Computed values

Compound  Symmetry  System  Method  Remark  Result
SrMg4Y3  P4/mmm  -  DFT-r2SCAN  -  density of states within about 0.4 eV of the Fermi level 0.928 states/eV per atom
FePt₃Ni₄  Immm  -  DFT-PBEsol  -  formation energy -0.12 eV/atom
La₆RhZn₂  P6̄2m  neutral rhodium-on-zinc antisite, 27-atom supercell, elemental reference states  vdW-DF2  doubtful: it includes the strain energy of another functional's geometry  formation energy -0.88 eV
MgMnBi2S4Br2  C2/m  (100) surface, 12.5 Å film  PET-OMat-S (machine-learned potential)  not the ground state  surface energy 0.30 J/m2
Ga5Al2P7  Cm  neutral Ga-on-P antisite (site 4 of 7), 42-atom cell  DFT-HSE06  doubtful: the moment doesn't fit the electron count, so bands are partly filled on this k-mesh  calculated widest gap near the Fermi level 0.892 eV; calculated gap between filled and empty levels 0.000 eV; net spin moment of the cell 1.5 μB; largest spin moment on one atom 0.220 μB
BaSr₈Ca₄  I4/m  (100) surface, t_film = 7.4 Å  DFT-r2SCAN  -  surface energy 0.45 J/m2
TiPt₂  -  (010) slab, about 8 Å thick, with nickel in place of the outermost platinum  DFT-r2SCAN  -  net magnetic moment 0.38 μB/atom
Ag4CuAuV2Te8  I-4m2  -  PET-OMat-S (machine-learned potential)  -  volume 32.3 Å³/atom
V₁₅Ru  Pm3̄m  iron substituting for vanadium (site 4 of 4), 1 out of 30  DFT-r2SCAN  -  density of states within about 0.4 eV of the Fermi level 1.308 states/eV per atom
KOsF₆ (potassium hexafluoroosmate(V))  R3̄  (112̄0) surface, t_film = 3.8 Å  optPBE-vdW  -  electron affinity 6.01 eV
SrGe₂ (strontium digermanide)  R3̄m  arsenic substituting for germanium (site 1 of 2), 1 out of 16  DFT-r2SCAN  -  calculated gap between filled and empty levels 0.000 eV
Sn₄SO₂Se₃Te₂  Pm  -  rev-vdW-DF2  -  density of states within about 0.4 eV of the Fermi level 0.238 states/eV per atom
Ni₅Ge  Cmmm  (010) surface, t_film = 5.2 Å  PBEsol+SOC  -  density of states within about 0.2 eV of the Fermi level 1.248 states/eV per atom; largest spin moment on one atom 0.355 μB; largest orbital moment on one atom, in size 0.034 μB
Sc₄Zn₃Al  R3̄m  neutral zinc-on-scandium antisite (8-fold site), 32-atom supercell, elemental reference states  DFT-r2SCAN  -  formation energy 1.02 eV
BaCa₂LaNi  P4/mmm  -  DFT (LDA)  -  density of states within about 0.4 eV of the Fermi level 1.024 states/eV per atom
YCuAl₂  C2/m  neutral missing aluminum atom, 36-atom supercell, elemental reference states  DFT-r2SCAN  -  formation energy 2.14 eV
Pd₂AuSi₄  R3̄m  -  DFT-r2SCAN  -  lattice constant a 3.886 Å; lattice constant c 26.27 Å
ZrS₃ (zirconium trisulfide)  P2₁/m  lithium substituting for sulfur (site 1 of 3), 1 out of 24  DFT (LDA)  doubtful: it includes the strain energy of another functional's geometry  substitution energy -0.68 eV
ordered In₀.₄Ga₀.₄Al₀.₂P₀.₈Sb₀.₂  Pm  -  MACE-MPA-0+D3(BJ) (machine-learned potential)  -  bulk modulus 74 GPa
Ag₂CdP₂S₆  -  two-dimensional structure  DFT-HSE06  -  lattice constant a 6.431 Å; height between the outermost atoms 3.522 Å
Ti5Pt4NiGe5  Cm  neutral Ti vacancy (site 1 of 5), 45-atom cell  DFT-HSE06  -  calculated gap between filled and empty levels 0.000 eV
MgZrCo  Cmcm  -  HSE12s  -  density of states within about 0.4 eV of the Fermi level 0.414 states/eV per atom
Hg₃Te₂Se  Pm  -  MS-B86bl  doubtful: it includes the strain energy of another functional's geometry  energy of mixing from HgSe and HgTe in the R3m structure 7.555 meV/atom
TiIrO₄  Pmn2₁  neutral missing oxygen atom (next to 2 Ir and 1 Ti), 48-atom supercell, elemental reference states  DFT-HSE06  doubtful: it includes the strain energy of another functional's geometry  formation energy 3.37 eV